HSE06 hybrid DFT predicts that Mg-site Mn (Mn<sub>Mg</sub>) in rocksalt MgO (charge 0, spin 5/2, about Oh symmetry, nucleus: Mn with 6 O at 2.16 Å, part of the defect and with the most spin) (remark: transition-metal guests' couplings missed their lab check; the orbital term is left out, and may be large) has a ⁵⁵Mn Fermi contact parameter of -156 MHz and a ⁵⁵Mn anisotropic hyperfine coupling b (A∥ = a + 2b) of 0.00 MHz. HSE06 hybrid DFT gives Al-site Mn (Mn<sub>Al</sub>) in 2H-AlN (charge +2, spin 1, about C3v symmetry, nucleus: Mn with 4 N at 1.80 to 1.81 Å, part of the defect and with the most spin) (remark: transition-metal guests' couplings missed their lab check; the orbital term is left out, and may be large) a ⁵⁵Mn Fermi contact parameter of -73.5 MHz and a ⁵⁵Mn anisotropic hyperfine coupling b (A∥ = a + 2b) of 9.33 MHz. DD-PBE0 on HSE06 geometries gives a complex of Ga-site Zn and Ga-site Mn (Zn<sub>Ga</sub>–Mn<sub>Ga</sub>) in wurtzite GaN (P6<sub>3</sub>mc, No. 186) (charge +1, spin 1, about Cs symmetry, nucleus: Mn with 4 N at 1.75 to 1.83 Å, part of the defect and with the most spin) (remark: transition-metal guests' couplings missed their lab check; the orbital term is left out, and may be large) a ⁵⁵Mn Fermi contact parameter of -79.2 MHz and a ⁵⁵Mn anisotropic hyperfine coupling b (A∥ = a + 2b) of -14.0 MHz.